Computed values

[HSE] Ba2RuRhSn2 (P-4m2): C33 = 29.52 GPa, C44 = 13.59 GPa, ν (Hill average) = 0.232, isotropic aggregate V_P = 3.112 km s⁻¹, transverse acoustic velocity v_T in polycrystalline form = 1.838 km s⁻¹, Θ_D (elastic) = 197.2 K
[GGA-PBEsol] Ta2PdSb3 (P-4m2): C33 = 247.8 GPa, C44 = 59.34 GPa, ν (Hill average) = 0.313, isotropic aggregate V_P = 4.447 km s⁻¹, transverse acoustic velocity v_T in polycrystalline form = 2.319 km s⁻¹, Θ_D (elastic) = 285.1 K
[GGA-PBEsol] Hf2ZrTiN4 (P4mm): C33 = 600.1 GPa, C44 = 129.6 GPa, ν (Hill average) = 0.245, isotropic aggregate V_P = 6.962 km s⁻¹, transverse acoustic velocity v_T in polycrystalline form = 4.045 km s⁻¹, Θ_D (elastic) = 599.4 K
[GGA-PBEsol] Sc3As2S (P-3m1): C33 = 158.9 GPa, C44 = 81.26 GPa, ν (Hill average) = 0.229, isotropic aggregate V_P = 6.243 km s⁻¹, transverse acoustic velocity v_T in polycrystalline form = 3.701 km s⁻¹, Θ_D (elastic) = 458.2 K
[GGA-PBEsol] BaTaRuAs2 (I-4m2): C33 = 108.3 GPa, C44 = 20.27 GPa, Drude ħω_p (rms average over x, y and z) = 2.980 eV, unscreened plasma energy in the basal plane = 3.518 eV, Drude ħω_p (c-axis component) = 1.374 eV, directionally averaged resistivity–mean free path product = 19.24 10⁻¹⁶ Ω m²
[GGA-PBEsol] YTaGa (P4/nmm): C33 = 151.8 GPa, C44 = 51.27 GPa, Drude ħω_p (rms average over x, y and z) = 3.504 eV, unscreened plasma energy in the basal plane = 4.127 eV, directionally averaged resistivity–mean free path product = 19.07 10⁻¹⁶ Ω m², basal-plane ρλ = 14.20 10⁻¹⁶ Ω m²
[rVV10] Hf2PtS2Se4 (P3m1): C33 = 40.75 GPa, C44 = 13.20 GPa, ν (Hill average) = 0.238
[GGA-PBEsol] CsYIn2Br6 (R3): C33 = 12.90 GPa, C44 = 4.54 GPa, highest Γ-point phonon frequency of the simulation cell = 179.0 1/cm, ν (Hill average) = 0.428, isotropic aggregate V_P = 1.985 km s⁻¹, transverse acoustic velocity v_T in polycrystalline form = 0.706 km s⁻¹
[GGA-PBEsol] La2AuCuGe2 (P-6m2): C33 = 99.92 GPa, C44 = 45.45 GPa, Drude ħω_p (rms average over x, y and z) = 1.774 eV, unscreened plasma energy in the basal plane = 2.104 eV, directionally averaged resistivity–mean free path product = 64.05 10⁻¹⁶ Ω m², basal-plane ρλ = 47.90 10⁻¹⁶ Ω m²
[GGA-PBEsol] YInO2S (P4mm): C33 = 165.2 GPa, C44 = 21.33 GPa, ν (Hill average) = 0.325, isotropic aggregate V_P = 5.361 km s⁻¹, transverse acoustic velocity v_T in polycrystalline form = 2.728 km s⁻¹, Θ_D (elastic) = 351.1 K
[HSE] LaRu2GeP (I4mm): C33 = 159.5 GPa, C44 = 90.84 GPa, ν (Hill average) = 0.221, isotropic aggregate V_P = 5.561 km s⁻¹, transverse acoustic velocity v_T in polycrystalline form = 3.330 km s⁻¹, Θ_D (elastic) = 421.6 K
[HSE] ZrZnAg (P4/nmm): C33 = 118.3 GPa, C44 = 67.95 GPa, ν (Hill average) = 0.322, isotropic aggregate V_P = 4.327 km s⁻¹, transverse acoustic velocity v_T in polycrystalline form = 2.219 km s⁻¹, Θ_D (elastic) = 279.8 K
[GGA-PBEsol] Y2CoZnC (P4/mmm): C33 = 328.0 GPa, C44 = 47.01 GPa, Drude ħω_p (rms average over x, y and z) = 4.152 eV, unscreened plasma energy in the basal plane = 3.474 eV, Drude ħω_p (c-axis component) = 5.251 eV, directionally averaged resistivity–mean free path product = 12.35 10⁻¹⁶ Ω m²
[GGA-PBEsol] Ag2Au3Zn (P4/mmm): C33 = 164.3 GPa, C44 = 46.19 GPa, ν (Hill average) = 0.398, isotropic aggregate V_P = 3.556 km s⁻¹, transverse acoustic velocity v_T in polycrystalline form = 1.466 km s⁻¹, Θ_D (elastic) = 194.8 K
[GGA-PBEsol] Ba2Au3 (R-3m): C33 = 37.66 GPa, C44 = 20.80 GPa, Drude ħω_p (rms average over x, y and z) = 3.621 eV, unscreened plasma energy in the basal plane = 3.668 eV, Drude ħω_p (c-axis component) = 3.525 eV, directionally averaged resistivity–mean free path product = 21.61 10⁻¹⁶ Ω m²
[GGA-PBEsol] CaLaZnCu (P3m1): C33 = 125.4 GPa, C44 = 17.26 GPa, Drude ħω_p (rms average over x, y and z) = 2.474 eV, Drude ħω_p (c-axis component) = 3.115 eV, directionally averaged resistivity–mean free path product = 29.20 10⁻¹⁶ Ω m², basal-plane ρλ = 34.94 10⁻¹⁶ Ω m²